Simulation summary

With r2SCAN+D3(BJ), we obtain for Sc2Te5S (Cm) an average distance between Te and its 5 nearest neighbours of 3.020 Å and an average distance between S and its 5 nearest neighbours of 2.950 Å.